Calculated properties

formula  space group  system  method  remark  result
reaction CHCHCHCHC* + O* → CCHCHCHC* + OH* on the Ru(0001) surface  -  -  rev-vdW-DF2  not checked against measurements  reaction energy with each species adsorbed separately 0.31 eV
amorphous Ga$_{2}$O$_{3}$ (a-Ga$_{2}$O$_{3}$)  -  Ga atom (bonded to 4 O; 3.19 Å from the defect) at an O vacancy (charge 0; the missing O was bonded to 3 Ga; nearest metals Ga at 1.4 Å, Ga at 1.5 Å, Ga at 2.3 Å, Ga at 3.2 Å and Ga at 3.6 Å)  HSE06 on r²SCAN geometries  such values missed their lab check; a learned potential made the glass  C_Q (e²qQ/h) of ⁷¹Ga -10.5 MHz
AlN  -  point defect Be$_{Al}$, in its lowest form at each charge  HSE06  not checked against measurements  (0/-1) thermodynamic transition level above the valence band edge 0.99 eV; pressure derivative of the (0/-1) level position above the valence-band maximum -13 meV/GPa; d[E$_{C}$ − ε(0/-1)]/dP 57 meV/GPa
gaseous BOF⁻  -  doublet, anion of: fluorooxoboron  ωB97X-D3(BJ)  the ion is at best metastable  B-O internuclear distance 1.259 angstrom; B-F internuclear distance 1.391 angstrom; F–B–O valence angle 133 °
conversion of surface-bound Al(CH$_{3}$)$_{3}$ and MoO$_{2}$Cl$_{2}$ into surface-bound Al(CH$_{3}$)$_{3}$Cl and MoO$_{2}$Cl on Mo(111)  -  -  RPBE//rev-vdW-DF2  this method puts whole depositions too far uphill  reaction energy with each species adsorbed separately 0.72 eV
Pt$_{9}$Sc$_{5}$Si$_{7}$  P$\bar{6}$, hexagonal  r2SCAN structure  LAK  -  resistivity–mean free path product for transport along a, constant-λ approximation 99.9 ×10⁻¹⁶ Ω m²; resistivity–mean free path product for transport along c, constant-λ approximation 42.7 ×10⁻¹⁶ Ω m²; ρ·λ (constant-MFP model, with ρ taken as 3/Tr σ) 69.1 ×10⁻¹⁶ Ω m²
CoSi$_{2}$  Fm$\bar{3}$m, cubic  fluorite-type structure, in tension along [111], other stresses relaxed  PBEsol  past the first instability in r2SCAN  true tensile stress σ at ε = 25% 32.6 GPa; true tensile stress σ at ε = 27.5% 34.0 GPa; true tensile stress σ at ε = 30% 34.5 GPa; true tensile stress σ at ε = 32.5% 34.1 GPa; true tensile stress σ at ε = 35% 32.9 GPa
HfIr3  Pm-3m  -  RPBE  not checked against measurements  spin-summed Fermi surface area 37.1 Å⁻²; average Fermi velocity 5.60 ×10⁵ m/s; density of states at the Fermi level 0.813 states/(eV atom)
a single Cu adatom on Ta(110) with Au in a quarter of its top layer  -  -  r²SCAN+rVV10  the added element's arrangement is assumed  shortest adatom–Ta bond length at the saddle point of the hop with the lowest activation energy 2.48 angstrom; saddle-point height over the outermost atom of the clean surface, lowest-energy hopping path 1.88 angstrom; net atomic charge from Bader analysis at the saddle of the easiest hop -0.19 e; absolute value of the Hirshfeld-projected spin moment on the adatom, easiest-hop TS 0.00 μB
amorphous SiO2  -  reaction Si-O + HCl → Si-Cl + H-O of one molecule with one Si-O bond, mean over 3 typical bonds  r²SCAN+rVV10  barely checked against measurements; a learned potential made the glass; probably about 0.2 eV too low, to judge by coupled cluster on molecules; at some sites the attacked bond doesn't fully break  relative TS energy ΔE$_{TS}$ (w.r.t. the gas-phase reactant and guest-free glass) 1.56 eV; activation barrier ΔE‡ referenced to the molecule's most stable precursor state at the bond 1.82 eV
Hf$_{0.5}$Zr$_{0.5}$O$_{2}$:In,Nb (12.5 and 12.5 cat%, respectively) in the monoclinic P21/c phase  -  stress-free, one quasi-random Hf12Zr12In4Nb4O64 cell  r²SCAN+rVV10  -  mean static dielectric constant at fixed strain 20.0; lowest eigenvalue of the clamped static dielectric tensor 16.0; intermediate principal clamped static permittivity ε^S 21.4; highest principal static relative permittivity at constant strain 22.6
Ag (single atom) / free-standing pristine 1L 1H-MoS$_{2}$  -  -  RPBE on r²SCAN+rVV10 geometries  not checked against measurements  cross-layer diffusion barrier starting at the landing site 7.00 eV
AlCl3-adsorbed hydroxylated bixbyite In2O3 (111) surface, 3.4 bridging OH groups/nm²  -  coverage 0.56 per nm², reacted: split into AlCl2 (on O) and Cl (on In), 1 Al-Cl bond opened  HSE06-D3//r²SCAN+rVV10  not checked against measurements; counts from the monomer, though the vapour can be largely dimers; other products may be lower  adsorption energy of the reacted state relative to the gas-phase molecule (negative if exothermic) -4.03 eV
Si  -  Ge$_{Si}$–V$_{Si}$ pair, net spin 0 μB at charge 0 and 1 μB at charge -1, in a metastable form at charge -1  HSE06  the spin is unsure; such values missed their lab check  reorganization energy in charge state 0, from the optimized geometry of charge state -1 0.19 eV; mean number of phonons emitted (Huang–Rhys factor) on relaxing in charge state 0 from the charge -1 geometry 14; ħΩ (charge 0, 0/-1 configuration coordinate) 14 meV; reorganization energy in charge state -1, from the optimized geometry of charge state 0 0.20 eV; mean number of phonons emitted (Huang–Rhys factor) on relaxing in charge state -1 from the charge 0 geometry 16; ħΩ (charge -1, 0/-1 configuration coordinate) 13 meV
inverse perovskite PbBa$_{3}$O  Pm$\bar{3}$m, cubic  r2SCAN structure  PBEsol + Boltzmann transport with a constant mean free path  the same calculation in r2SCAN missed its lab check; without dispersion, so weakly bound layers or chains may lie too far apart; its Fermi surface is small, so slight doping could change this greatly; it has a gap, or nearly one, in some functional, so may be no metal; the mean Hall coefficient's sign depends on the scattering that is assumed; may not be converged  apparent carrier density 1/(e·abs(⟨R$_{H}$⟩)) at 295 K 0.0250 ×10²² cm⁻³; Hall mobility at 295 K normalized to a 1 nm mean free path 4.92 cm² V⁻¹ s⁻¹
an O vacancy with added H near the interface of amorphous HfO2 on amorphous SiO2  -  1.2 Å into the amorphous HfO2 from interface 1  r²SCAN  one site in one model; includes a wider rearrangement of the stack; its rebonding leaves an atom further out short of a bond; its depth differs with its charge; not checked against measurements  binding energy versus interstitial H 3.8 Å into amorphous HfO$_{2}$, positive if bound, n-type limit with E$_{F}$ at the a-HfO$_{2}$ CBM 0.29 eV
Ge DB backed by three Ge atoms near the Ge(001)/GeO$_{2}$ interface  -  1.4 Å into the Ge from interface 2  r²SCAN  one site in one model; shallow levels aren't counted  q for all E$_{F}$ within the Ge band gap -1 e
α-Al$_{2}$O$_{3}$  R$\bar{3}$c, rhombohedral  point defect V$_{O}$, net spin 1 μB at charge +1 and 0 μB at charge 0  r²SCAN  such energies were too low in their lab check  vertical emission energy for radiative electron capture at charge state +1 2.24 eV; vertical absorption energy for exciting an electron from the defect at charge 0 to the conduction band 5.47 eV; E$_{em}$ for hole capture at q = 0 (vertical, if radiative) 1.68 eV; vertical valence-band-to-defect transition energy, initial charge +1 4.91 eV
Mo(NH)I$_{2}$_ads + H_ads → Mo(NH)I_ads + HI_ads on Mo$_{2}$N(001) (β phase, Mo/N-terminated)  -  -  optB88-vdW//rev-vdW-DF2  the same calculation in rev-vdW-DF2 missed its lab check; the program warned about an electronic state; only an estimate, as no saddle converged  E$_{TS}$ − E$_{IS}$, with the reactants adsorbed separately as the initial state 2.21 eV
the reaction CF2CCHC(CF2)OH* → CF2CCHC(CF2)O* + H* on Al-terminated θ-CuAl2(001)  -  -  harmonic transition-state theory on RPBE//rev-vdW-DF2  -  log10 of the forward rate constant in s⁻¹ at 200 °C 5.2; log10 of the forward rate constant in s⁻¹ at 300 °C 6.6; log10 of the forward rate constant in s⁻¹ at 400 °C 7.6; lg(k$_{rev}$/s⁻¹) at 300 °C, site-normalised, unit coverages -1.2; reactive sticking coefficient at 300 °C (log10) 0.0
underdense amorphous InGaZnO$_{4}$ of density 5.24 g/cm³  -  Zn atom (bonded to 4 O; 3.73 Å from the defect) at an O vacancy (charge 0; the missing O was bonded to 1 In, 1 Ga and 2 Zn; nearest metals Ga at 1.5 Å, In at 1.9 Å, Zn at 2.4 Å, Zn at 2.5 Å and Zn at 3.6 Å)  HSE06 on r²SCAN geometries  such values missed their lab check; a learned potential made the glass  ⁶⁷Zn quadrupole coupling constant (C_Q) -25.4 MHz
amorphous In-Ga-Zn-O (In:Ga:Zn = 3:1:1)  -  Zn atom (neighbours O at 1.88, 1.96 and 1.97 Å; H at 1.68 Å; nearest metal Zn at 2.88 Å; 1.68 Å from the defect) at an O vacancy holding two H (charge 0; as two H on metals; the missing O was bonded to 3 In; nearest metals In at 2.0 Å, In at 2.2 Å, In at 2.5 Å, Zn at 2.6 Å and In at 3.6 Å)  r²SCAN  not checked against measurements; a learned potential made the glass; with the core hole its sign may differ  initial-state zinc 1s core-electron binding energy minus its mean value in the film without defects 0.11 eV; Zn 1s binding energy shift in the initial-state approximation, relative to the same atom without the defect 0.29 eV
Si2N2O  Cmc21  vacancy of N next to interstitial H, charge +1, spin 1/2, about C1 symmetry, nucleus: N with 3 Si at 1.69 to 1.74 Å, 1.69 Å from the atom with the most spin  HSE06  this charge is never the stable one  smallest-magnitude principal value of the ¹⁴N hyperfine tensor 10.7 MHz; nitrogen-14 hyperfine interaction tensor eigenvalue with the middle absolute value 10.8 MHz; largest-magnitude principal component of the nitrogen-14 hyperfine interaction 24.5 MHz; core spin-polarisation contribution to the ¹⁴N Fermi contact term -4.29 MHz
IrNb  P4/mmm, tetragonal  -  TASK  not checked against measurements; the lattice has imaginary phonons at 295 K in one or more functionals  spin-summed Fermi surface area 51.9 Å⁻²; average Fermi velocity 7.93 ×10⁵ m/s; density of states at the Fermi level 0.712 states/(eV atom)
[Fe(NH$_{3}$)$_{5}$(H$_{2}$O)]³⁺ + NH$_{3}$ ⇌ [Fe(NH$_{3}$)$_{6}$]³⁺ + H$_{2}$O in water  -  -  r²SCAN-D4/SMD//B3LYP-D4 with 12 explicit outer waters  the same calculation in ωB97M-V/SMD missed its lab check; the method's mean absolute error on like measurements is 1.9 log units  common logarithm of the equilibrium binding constant at 25 °C 2.2
Be-doped wurtzite Al$_{0.67}$Sc$_{0.33}$N with 6.25% cation substitution and compensating N vacancies on 2.08% of N sites  -  stress-free, one quasi-random Al29Sc16Be3N47 cell  HSE06 on r²SCAN+rVV10 geometries  this method missed its lab check  computed bandgap energy (counting any defect levels) 3.20 eV
hydroxylated ($\bar{1}$11) surface of monoclinic ZrO$_{2}$, with 4.5 bridging OH groups per nm²  -  reaction O-[C3H9Si]* + HfCl4 → O-HfCl3* + [C3H9Si]Cl at a full inhibitor layer of (dimethylamino)trimethylsilane (bound by SiMe3(NMe2) + H* → SiC3H9* + C2H7N; 3.0 per nm²), less one molecule per cell,, 1.33 nm² cell  r²SCAN+rVV10  -  Bader charge of the reacting O atom at the transition state -1.29 e; Bader charge of the reacting Si atom at the transition state 2.88 e; Bader charge of the reacting Hf atom at the transition state 2.56 e; Bader charge of the reacting Cl atom at the transition state -0.73 e
hydrogen–rubidium neutral-atom pair in isolation  -  lowest electronic state found  scalar-relativistic r²SCAN  -  ε$_{HOMO}$(R = 0.6 Å) -3.21 eV; ε$_{HOMO}$(R = 0.7 Å) -2.46 eV; ε$_{HOMO}$(R = 0.8 Å) -2.75 eV; ε$_{HOMO}$(R = 0.9 Å) -2.79 eV; ε$_{HOMO}$(R = 1 Å) -2.80 eV; ε$_{HOMO}$(R = 1.1 Å) -2.66 eV
amorphous In-Ga-Zn-O (In:Ga:Zn = 2:2:1)  -  In atom (bonded to 6 O at 2.08 to 2.36 Å), defect-free, quenched sample 3  r²SCAN with semicore states  such values missed their lab check, which had only other elements; a learned potential made the glass  ¹¹⁵In quadrupolar coupling constant C_Q 174 MHz
Ir(CH$_{2}$CHCH$_{2}$)(CO)$_{3}$* → Ir(CH$_{2}$CHCH$_{2}$)(CO)$_{2}$* + CO* on Ir(111)  -  -  harmonic transition-state theory on r²SCAN+rVV10//rev-vdW-DF2  the same calculation in rev-vdW-DF2 missed its lab check on barriers; it probably has a faster way to split  lg(k$_{rev}$/s⁻¹) at 300 °C, site-normalised, unit coverages 4.2; reactive sticking coefficient at 300 °C (log10) 0.0
reaction ScCl$_{3}$(g) + SiH$_{4}$(g) → Sc(SiH$_{3}$)Cl$_{2}$(g) + HCl(g)  -  -  ωB97X-D3(BJ)  -  molar reaction entropy Δ$_{r}$S at T = 298 K and p = 1 bar 27.2 J/(mol K); ΔZPE of reaction -5.9 kJ/mol
gaseous TiClBr3  -  name: tribromochlorotitanium  binary-encounter-Bethe (BEB) theory on Hartree-Fock orbitals with an ωB97M-V threshold  not checked against measurements; Hartree-Fock's electronic state may differ from DFT's  total electron-impact ionization cross section at 100 eV 16.0 Å²; total electron-impact ionization cross section at 200 eV 12.3 Å²; total electron-impact ionization cross section at 500 eV 7.04 Å²; total electron-impact ionization cross section at 1000 eV 4.22 Å²